Simulation summary

LAK on r2SCAN geometries run on amorphous In-Ga-Zn oxide (In:Ga:Zn = 4:2:3), O atom (bonded to 2 In and 2 Ga at 1.92 to 2.39 Å), defect-free, quenched sample 4 (remark: such values missed their lab check; a learned potential made the glass) finished: C_Q (e²qQ/h) of ¹⁷O = 2.29 MHz
DFT-r2SCAN run on ZrSi₂ in Cmcm finished: clamped-ion bulk modulus under uniform strain = 136 GPa
r2SCAN molecular dynamics run on bare (111) face of Cu, one impact of a neutral 25 eV H atom, incidence along the surface normal, impact parameters of 0.71 Å and 1.90 Å with respect to two first-layer Cu atoms, surface temperature 0 K, depth counted downward from the top host atom (remark: the total energy wasn't well conserved; one trajectory, not a mean; leaves out the loss to the electrons, which may be larger) finished: projectile kinetic energy at 26.6 fs = 23.47 eV
ωB97X-D3(BJ) run on gaseous HfCl4(NCMe)⁺, doublet, cation of: (acetonitrile)tetrachlorohafnium finished: highest Cl Hirshfeld spin population = 0.51, Hirshfeld spin population on the acetonitrile ligand = 0.00
harmonic transition-state theory on optB88-vdW//rev-vdW-DF2 run on the reaction SiCl2* → SiCl* + Cl* on Si-terminated tetragonal WSi2(112) (remark: the same calculation in rev-vdW-DF2 missed its lab check on barriers) finished: log10(k1/s⁻¹), forward step, T = 200 °C = 9.1, log10(k1/s⁻¹), forward step, T = 300 °C = 9.7, log10(k1/s⁻¹), forward step, T = 400 °C = 10.1, 300 °C reverse rate constant per site at unit coverages, log10(k/s⁻¹) = 7.4, log10 γ at 300 °C, γ = reaction probability per gas-surface collision = 0.0
RPBE//rev-vdW-DF2 run on MoI₃(ads) → MoI₂(ads) + I(ads) on the Mo(321) surface (remark: a bond is so stretched that an adsorbate may be little more than its pieces) finished: ETS − EIS, with the adsorbed reactant as initial state = 0.03 eV
ωB97M-V//ωB97X-D3(BJ) run on the gas-phase dissociative ionization e⁻ + TiCpMe3 → TiCpMe2 + CH3⁺ + 2 e⁻ (remark: not checked against measurements) finished: thermochemical onset at 0 K = 12.01 eV
PBE0-D3(BJ)/SMD//B3LYP-D4 with no outer waters run on formation of [Ga(C₆H₅O₃)(H₂O)₄]²⁺ and 2 H₂O from [Ga(H₂O)₆]³⁺ and C₆H₅O₃⁻ in aqueous solution, ligand, in any protonation state: maltolate (remark: the same calculation in ωB97M-V/SMD missed its lab check; the method's mean absolute error on like measurements is 8.8 log units) finished: log₁₀ K_bind (25 °C) = 26.5
r2SCAN ΔSCF on r2SCAN+rVV10 geometries run on a-Al₂O₃ functionalized with OH at 7.2 groups/nm², F atom (bonded to Ti; one of 3 alike) of intact adsorbed TiF4, θ = 0.90 nm⁻² (remark: not checked against measurements; one small patch, and a learned potential made the glass; the surface is metastable, as it has a lower form; partly dissociated, with a bond stretched by over 18%; a bond of the surface opens) finished: F 1s BE shift (reference: F attached to Ti in TiF₄ vapor) = -3.59 eV, initial-state contribution to the F 1s core-level shift relative to F bonded to Ti in gas-phase TiF₄ = -2.26 eV, final-state relaxation contribution to the F 1s chemical shift from fluorine bonded to titanium in the free TiF₄ molecule = -1.33 eV
DFT-HSE06 run on alpha-quartz SiO₂, Al_Si, charge 0, spin 1/2, about C1 symmetry, nucleus: O with 1 Si at 1.67 Å and 1 Al at 1.83 Å, with the most spin (remark: HSE06, which gave the structure, may spread the hole too far) finished: principal component of A(¹⁷O) with the smallest absolute value = 65.7 MHz, ¹⁷O HFC principal value Aii (second largest in magnitude) = 66.2 MHz, largest-magnitude principal value of the ¹⁷O hyperfine tensor = -262 MHz, core spin-polarisation contribution to A_iso(¹⁷O) = 91.3 MHz
r2SCAN with semicore states run on amorphous InGaZnO₄, O atom (bonded to 2 In, 1 Ga and 1 Zn at 1.98 to 2.15 Å), undefected host, quenched structure no. 1 (remark: such values missed their lab check; a learned potential made the glass) finished: C_Q (e²qQ/h) of ¹⁷O = 1.77 MHz
DFT (LDA) run on polar orthorhombic (Pca21) HfO₂, coherent with the (011) plane of the polar phase at -3% biaxial strain, in its own most stable orientation (remark: not checked against measurements) finished: shortest pseudocubic lattice parameter = 4.988 Å, length of the middle pseudocubic axis = 4.992 Å, longest pseudocubic lattice parameter = 5.027 Å
transition-state theory on ωB97M-V//r2SCAN+rVV10 run on amorphous Ta₂O₅ with 4.7 OH per 100 Å² of surface, reaction O-H* + HfCl4 → O-HfCl3* + HCl at a full inhibitor layer of bis(dimethylamino)dimethylsilane (bound by SiMe2(NMe2)2 + H* → SiC4H12N* + C2H7N; 3.1 per nm²), less one molecule per cell,, 10 Pa gas pressure, 1.27 nm² cell (remark: not checked against measurements; one patch of a glass that a learned potential made; other bonds change too; the slab has a lower form; with estimated vibrations) finished: log10 of the net rate per site in s⁻¹ at 150 °C, for this reaction in the absence of competing ones = 3.4, log10 of the net rate per site in s⁻¹ at 250 °C, for this reaction in the absence of competing ones = 2.6, log10 of the net rate per site in s⁻¹ at 350 °C, for this reaction in the absence of competing ones = 2.1
B2GP-PLYP-D3(BJ)//ωB97X-D3(BJ) run on gas-phase dissociative electron attachment e⁻ + TaCl4(acac) → TaCl4⁻ + acac, acac: acetylacetonato (remark: not checked against measurements; a ground state's spin is unsure) finished: thermochemical onset at 0 K = 2.89 eV
r2SCAN-D4/SMD//B3LYP-D4 run on aqueous cleavage of the Si-H bond of SiH-H on an edge of a ten-atom cage cut from silicon and capped with H, as on a (100) face (a cluster model of silicon) by water, 3 additional explicit water molecules, pure water, direct pathway without an adduct (remark: this method missed its lab check; the change with temperature is unreliable) finished: log10 of the pseudo-first-order Eyring rate constant per bond in s⁻¹ at 80 °C in pure water = -4.9, log10 of the pseudo-first-order Eyring rate constant per bond in s⁻¹ at 160 °C in pure water = -3.3
r2SCAN+rVV10 run on a shorted capacitor of wurtzite GaN (0001) between MoSi2(110) electrodes, 8 cation planes thick, tetragonal MoSi2 strained to fit the film, single domain, at the interface that the polarization points toward (remark: not checked against measurements; the electrode is strained by up to 5.8%; an electrode reconstructed; an interface reacted; the film reconstructed here) finished: interface distance d from the film's terminal cations to the electrode's first atomic layer = 2.50 Å, electrode rumpling (first atomic layer) = 0.37 Å, net charge of the nearer electrode half by Bader partitioning, normalised to interface area = 1.52 e/nm², average Bader charge per N atom in the film's outermost N layer = -1.61 e, height of the film's outermost N atom relative to its last cation plane = 1.75 Å